Task: estimate the r2SCAN, for the best-conducting or the mean polarisation result for Y2Mn5Co12 (R3m) (wavelength: 633, thickness: 10) (remark: above a zero of ε1 at 1.65 eV that is too damped to count).
Answer: energy of the lowest plasmon for the best-conducting or the mean polarisation 13.31 eV

Task: estimate the r2SCAN, for the best-conducting or the mean polarisation result for Ga8Te (I4/mmm, No. 139).
Answer: energy of the lowest plasmon for the best-conducting or the mean polarisation 13.65 eV

Task: estimate the r2SCAN, for the best-conducting or the mean polarisation result for Y2AgAl3 (Cm, No. 8) (remark: above a zero of ε1 at 0.86 eV that is too damped to count).
Answer: energy of the lowest plasmon for the best-conducting or the mean polarisation 13.21 eV

Task: estimate the r2SCAN+rVV10, for the best-conducting or the mean polarisation result for Sr6Bi3O (Cmc21, No. 36) (remark: above a zero of ε1 at 0.82 eV that is too damped to count).
Answer: energy of the lowest plasmon for the best-conducting or the mean polarisation 9.59 eV

Q: What does r2SCAN, for the best-conducting or the mean polarisation give for V6C5 (P3112, No. 151) (remark: above a zero of ε1 at 1.25 eV that is too damped to count)?
A: The energy of the lowest plasmon for the best-conducting or the mean polarisation is 12.41 eV.

Q: What does r2SCAN, for the best-conducting or the mean polarisation give for Pu2Si3 (Fmmm, No. 69) (wavelength: 555, thickness: 200)?
A: The energy of the lowest plasmon for the best-conducting or the mean polarisation is 15.50 eV.

Task: estimate the PBEsol, for the best-conducting or the mean polarisation result for Ti2NbSn (Fm-3m, No. 225) (wavelength: 633, thickness: 10) (remark: above a zero of ε1 at 0.46 eV that is too damped to count).
Answer: energy of the lowest plasmon for the best-conducting or the mean polarisation 17.91 eV

Q: What does r2SCAN, for the best-conducting or the mean polarisation give for LaMg3Ir (P21/m, No. 11)?
A: The energy of the lowest plasmon for the best-conducting or the mean polarisation is 10.58 eV.

Task: estimate the r2SCAN, for the best-conducting or the mean polarisation result for BaIrIn4 (Pmma, No. 51) (remark: above a zero of ε1 at 0.83 eV that is too damped to count).
Answer: energy of the lowest plasmon for the best-conducting or the mean polarisation 11.67 eV

Q: What does r2SCAN, for the best-conducting or the mean polarisation give for Cu4Zn3Ga (P4/mmm)?
A: The energy of the lowest plasmon for the best-conducting or the mean polarisation is 13.92 eV.

Task: estimate the r2SCAN+rVV10, for the best-conducting or the mean polarisation result for InGeBi (Pnma, No. 62).
Answer: energy of the lowest plasmon for the best-conducting or the mean polarisation 13.49 eV

Task: estimate the r2SCAN, for the best-conducting or the mean polarisation result for La3Hg13 (Amm2).
Answer: energy of the lowest plasmon for the best-conducting or the mean polarisation 10.57 eV

Task: estimate the r2SCAN, for the best-conducting or the mean polarisation result for MgZr2N3 (Immm).
Answer: energy of the lowest plasmon for the best-conducting or the mean polarisation 2.14 eV

Task: estimate the r2SCAN+rVV10, for the best-conducting or the mean polarisation result for GaTa4Te4Se4 (F-43m, No. 216) (wavelength: 633, thickness: 10).
Answer: energy of the lowest plasmon for the best-conducting or the mean polarisation 0.38 eV

Q: What does r2SCAN, for the best-conducting or the mean polarisation give for tantalum ditelluride (P63/mmc, No. 194) (wavelength: 633, thickness: 10) (remark: above a zero of ε1 at 0.81 eV that is too damped to count)?
A: The energy of the lowest plasmon for the best-conducting or the mean polarisation is 19.47 eV.

Task: estimate the r2SCAN, for the best-conducting or the mean polarisation result for BaMg5Au3 (Cmcm, No. 63).
Answer: energy of the lowest plasmon for the best-conducting or the mean polarisation 8.42 eV

Task: estimate the r2SCAN, for the best-conducting or the mean polarisation result for ordered Hf0.8Zr0.2N (I4/m, No. 87).
Answer: energy of the lowest plasmon for the best-conducting or the mean polarisation 3.47 eV

Q: What does r2SCAN, for the best-conducting or the mean polarisation give for Sc2Hf2N3 (C2/m, No. 12) (remark: above a zero of ε1 at 3.55 eV that is too damped to count)?
A: The energy of the lowest plasmon for the best-conducting or the mean polarisation is 16.69 eV.

Q: What does r2SCAN, for the best-conducting or the mean polarisation give for BiCo2O6 (P-31m, No. 162) (remark: above a zero of ε1 at 1.70 eV that is too damped to count)?
A: The energy of the lowest plasmon for the best-conducting or the mean polarisation is 8.27 eV.

Task: estimate the r2SCAN, for the best-conducting or the mean polarisation result for NaMg4Ga (Pmma).
Answer: energy of the lowest plasmon for the best-conducting or the mean polarisation 10.68 eV

Q: What does r2SCAN, for the best-conducting or the mean polarisation give for TiNiSi-type LaPdSn (remark: above a zero of ε1 at 0.89 eV that is too damped to count)?
A: The energy of the lowest plasmon for the best-conducting or the mean polarisation is 12.40 eV.

Q: What does r2SCAN, for the best-conducting or the mean polarisation give for Fe5Sn2B (I4/mcm) (remark: above a zero of ε1 at 3.65 eV that is too damped to count)?
A: The energy of the lowest plasmon for the best-conducting or the mean polarisation is 17.33 eV.

Q: What does r2SCAN, for the best-conducting or the mean polarisation give for Nb6FeAl (Pm-3)?
A: The energy of the lowest plasmon for the best-conducting or the mean polarisation is 19.74 eV.

Task: estimate the r2SCAN+rVV10, for the best-conducting or the mean polarisation result for Ta11W5 (Pm, No. 6) (remark: above a zero of ε1 at 1.88 eV that is too damped to count).
Answer: energy of the lowest plasmon for the best-conducting or the mean polarisation 23.52 eV